NaNi4(CO3)3(OH)3·3H2O (P63): theory against experiment

Density. Calculations give 3.26 g/cm³ with r2SCAN+U+rVV10 and 3.2 g/cm³ with r2SCAN+U. Measurements give 3.193 g/cm³ (kambaldaite, calculated from measured cell, X-ray density) and 3.18 g/cm³ (kambaldaite).